Computed values

At the r²SCAN+rVV10 level, Rb3MgCl5 (I4/mcm) shows a field gradient Vzz (Mg) of -0.47 ×10²¹ V/m², a field gradient's asymmetry (Mg) of 0.00, a quadrupole coupling size (Mg) of 2.24 MHz and a highest NQR line (Mg) of 0.672 MHz.
At the r²SCAN+rVV10 level, LiCeUSe4 (Imma) shows a field gradient Vzz (Li) of -0.011 ×10²¹ V/m², a field gradient's asymmetry (Li) of 0.47, a quadrupole coupling size (Li) of 0.010 MHz and a highest NQR line (Li) of 0.005 MHz.
According to r²SCAN, ScZrCS (P-3m1) has a field gradient Vzz (Sc) of 0.58 ×10²¹ V/m², a field gradient's asymmetry (Sc) of 0.00, a quadrupole coupling size (Sc) of 3.10 MHz, a highest NQR line (Sc) of 0.665 MHz, a field gradient Vzz (Zr) of 0.19 ×10²¹ V/m² and a field gradient's asymmetry (Zr) of 0.00.
According to r²SCAN, Rb2Mg5Tl3 (I4/mmm) has a field gradient Vzz (Rb) of 0.37 ×10²¹ V/m², a field gradient's asymmetry (Rb) of 0.00, a quadrupole coupling size (Rb) of 1.19 MHz and a highest NQR line (Rb) of 0.595 MHz.